First-principles data

| compound | symmetry | functional | r2SCAN gap without the coupling [eV] |
|---|---|---|---|
| C16H16O2S | P-1 | r2SCAN meta-GGA | 2.70 |